crystal	space group	case	functional	remark	result
4H-carborundum	P6_3mc	point defect Hf_Si, 4H polytype, charge 0, on the Si site with 4 C at 1.88 to 1.89 Å, atom: C with 3 Si at 1.85 Å and 1 Hf at 2.09 Å, 2.1 Å from the defect	r²SCAN	-	ground-state partial charge on carbon from Bader analysis -2.57 e; change in C Bader charge relative to the perfect crystal 0.16 e
Cl/Si(001)-(2×1) surface	-	reaction BH3(g) + Cl* → BH2* + HCl(g) (exchange with a surface group; the two bonds swap partners) at a surface Si atom, cell area 2.36 nm²	HSE06-D3(BJ)//r2SCAN+rVV10 with a ωB97M-V cluster correction	not checked against measurements	energy barrier relative to the adsorbed reactants 2.08 eV; saddle-point energy relative to the reactant asymptote 1.89 eV; activation barrier for the reverse reaction, starting from the adsorbed products 1.48 eV; overall kinetic barrier (largest E_later − E_earlier over all pairs of states, counting desorption) 2.08 eV
Ti(0001) with 0.8×10¹⁴ cm⁻² F adsorbed on the terrace	-	etch step *TiF3 + *F → TiF4(g) (the Ti is an adatom, and takes F from the terrace), 1.19 nm² supercell	RPBE//r2SCAN+rVV10	not checked against measurements; its electronic state is in doubt; r2SCAN+rVV10's magnetism here may be an artefact	overall reaction energy to the desorbed products 2.31 eV; reaction energy with the products still adsorbed 0.39 eV; desorption energy (E_des) of the gas-phase product 1.93 eV; reaction energy to the adsorbed product in its lowest form found -0.01 eV; energy cost of releasing the gaseous product from its lowest adsorbed form found 2.32 eV
a free-standing (111) film of 3 cation layers cut from monoclinic (P21/c) HfO2	-	with 4 H2O taken up on each face per 49 Å² cell	r2SCAN on r2SCAN+rVV10 geometries	not checked against measurements	energy with respect to the bulk monoclinic (P21/c) phase and isolated H2O at 0 K -98.8 meV per cation
amorphous SiO2 film surface with an areal OH density of 4.1/nm²	-	reaction O-H* + Hf(MeCp)2Me(OMe) → O-Hf(MeCp)2(OMe)* + CH4 (Hf(MeCp)2Me(OMe) = methoxo(methyl)bis(methylcyclopentadienyl)hafnium) at a full inhibitor layer of acetic acid (bound by AcOH + OH* → C2H3O2* + H2O; 3.4 per nm²), at a gas pressure of 10 Pa, in a 1.45 nm² simulation cell	transition-state theory on HSE06-D3(BJ)//r2SCAN+rVV10	not checked against measurements; a spectator ligand has slipped on or left its metal; one patch of a glass that a learned potential made; the slab has a lower form; with estimated vibrations	log10 of the net rate per site in s⁻¹ at 150 °C, for this reaction in the absence of competing ones -15.5; log10 of the net rate per site in s⁻¹ at 250 °C, for this reaction in the absence of competing ones -13.2; log10 of the net rate per site in s⁻¹ at 350 °C, for this reaction in the absence of competing ones -11.7
clean Cu(111)	-	tetrakis(dimethylamido)hafnium adsorbed on a full inhibitor layer of 1,3-dimethylimidazol-2-ylidene (bound by IMe → C5H7N2* + ½ H2; 3.4 per nm²), less one molecule per cell,, at a gas pressure of 10 Pa, in a 1.48 nm² simulation cell	transition-state theory on rev-vdW-DF2//r2SCAN+rVV10	not checked against measurements; with estimated vibrations	log10 θ_eq of the intact molecule at 250 °C, neglecting reactions -8.0
Mg3Au	P-3c1	r2SCAN structure	HSE06 + Boltzmann transport with a constant relaxation time	the same calculation in r2SCAN missed its lab check on Hall coefficients for a constant mean free path; a component's sign depends on the scattering that is assumed	ordinary Hall coefficient R_0 at 295 K in a weak field parallel to a (negative for electron-like carriers) 1.89 ×10⁻¹⁰ m³/C; normal Hall coefficient at 295 K in a weak magnetic field parallel to c (negative for n-type conduction) 0.262 ×10⁻¹⁰ m³/C; ordinary ⟨R_H⟩ (295 K, B → 0, orientation average) 1.35 ×10⁻¹⁰ m³/C
SiF4* on Si-terminated C54-TiSi2(111)	-	-	r2SCAN+rVV10//rev-vdW-DF2	the same calculation in rev-vdW-DF2 missed its lab check on binding energies	adsorption Gibbs free energy ΔG_ads(T, p) at T = 200 °C and p = 10 Pa, harmonic approximation 0.84 eV; adsorption Gibbs free energy ΔG_ads(T, p) at T = 300 °C and p = 10 Pa, harmonic approximation 1.05 eV; adsorption Gibbs free energy ΔG_ads(T, p) at T = 400 °C and p = 10 Pa, harmonic approximation 1.26 eV
V_O defect in amorphous In-Ga-Zn oxide, In/Ga/Zn = 1/3/6	-	N = 154 atoms, sample 3, E_F − E_CBM = 0, with respect to ½O2	r²SCAN	a learned potential made the glass; not checked against measurements	E_form,min + E_mig (long-range), charge +2 4.28 eV
(010) facet of YF3	-	ligand transfer F* + Al(CH3)3 → CH3* + AlF(CH3)2, which hands CH3 to a top Y atom (originally bonded to 8 F), 1.66 nm² supercell	rev-vdW-DF2//r2SCAN+rVV10	r2SCAN+rVV10 missed its lab check on barriers; a higher saddle may lie on the way; a lower path may exist; the saddle may be that of another motion	activation barrier relative to the adsorbed state 1.06 eV; saddle-point energy relative to the separated reactants 0.12 eV; reverse activation barrier relative to the adsorbed products 0.92 eV; overall barrier height with desorption, max(E_j − E_i) for state j after state i 1.70 eV
initially bare Al(110), after adsorbing 6.7 F per nm²	-	reaction F(g) → F(surface), 0.90 nm² cell	rev-vdW-DF2//r2SCAN+rVV10	r2SCAN+rVV10 missed its lab check; a rebuilt layer, which a real surface needn't reach	mean ΔE_rxn from zero up to this coverage -5.73 eV
gas-phase DI channel e⁻ + CH3CHF2 → 2e⁻ + CH3CF2⁺ + H	-	parent molecule: 1,1-difluoroethane	r2SCAN-D4//ωB97X-D3(BJ)	-	0 K thermochemical threshold energy 11.81 eV